Simulation summary

At the r²SCAN level, Heusler YPd2Pb (DFT-r2SCAN optimised crystal structure) (remark: the lattice has imaginary phonons at 295 K in one or more functionals) shows a ρ₀ × λ, isotropic constant electron mean free path of 13.2 ×10⁻¹⁶ Ω m².
At the TASK level, MnP-type nickel monosilicide (Pnma) (remark: not checked against measurements) shows a product of bulk resistivity and electron mean free path for current along a, with constant mean free path of 10.8 ×10⁻¹⁶ Ω m², a b-axis ρ₀λ figure of merit in the constant-mean-free-path approximation of 13.4 ×10⁻¹⁶ Ω m², a ρλ along the c axis at constant λ of 14.5 ×10⁻¹⁶ Ω m² and a directionally averaged resistivity–mean free path product, constant-λ approximation of 12.7 ×10⁻¹⁶ Ω m².
At the GGA-PBEsol level, W5Si3 (I4/mcm) (r2SCAN structure) shows a product of bulk resistivity and electron mean free path for current along a, with constant mean free path of 14.6 ×10⁻¹⁶ Ω m², a ρλ along the c axis at constant λ of 17.0 ×10⁻¹⁶ Ω m² and a ρ×λ figure of merit (constant mean free path, from the isotropic average of the conductivity tensor) of 15.3 ×10⁻¹⁶ Ω m².
At the r2SCAN + SOC level, La3Ta2N6 (I4/mmm) (DFT-r2SCAN optimised crystal structure) shows a product of bulk resistivity and electron mean free path for current along a, with constant mean free path of 26.2 ×10⁻¹⁶ Ω m², a ρλ along the c axis at constant λ of 720 ×10⁻¹⁶ Ω m² and a ρ×λ figure of merit (constant mean free path, from the isotropic average of the conductivity tensor) of 38.6 ×10⁻¹⁶ Ω m².
At the GGA-PBEsol level, HfRuGe (P-62m) (r2SCAN structure) shows a product of bulk resistivity and electron mean free path for current along a, with constant mean free path of 50.5 ×10⁻¹⁶ Ω m², a ρλ along the c axis at constant λ of 7.15 ×10⁻¹⁶ Ω m² and a ρ×λ figure of merit (constant mean free path, from the isotropic average of the conductivity tensor) of 16.7 ×10⁻¹⁶ Ω m².
According to r2SCAN + SOC, YIr3B2 (P6/mmm) (DFT-r2SCAN optimised crystal structure) has a product of bulk resistivity and electron mean free path for current along a, with constant mean free path of 27.0 ×10⁻¹⁶ Ω m², a ρλ along the c axis at constant λ of 9.38 ×10⁻¹⁶ Ω m² and a ρ×λ figure of merit (constant mean free path, from the isotropic average of the conductivity tensor) of 16.6 ×10⁻¹⁶ Ω m².
According to LAK, beta-MgPd3 (Pm-3m) (remark: not checked against measurements) has a ρ₀ × λ, isotropic constant electron mean free path of 8.63 ×10⁻¹⁶ Ω m².
According to LAK, Ni5Ga3Sn2 (Cmcm) (after r2SCAN structural relaxation, unit cell with a < c < b) has a product of bulk resistivity and electron mean free path for current along a, with constant mean free path of 9.16 ×10⁻¹⁶ Ω m², a b-axis ρ₀λ figure of merit in the constant-mean-free-path approximation of 15.8 ×10⁻¹⁶ Ω m², a ρλ along the c axis at constant λ of 19.2 ×10⁻¹⁶ Ω m² and a ρ×λ figure of merit (constant mean free path, from the isotropic average of the conductivity tensor) of 13.4 ×10⁻¹⁶ Ω m².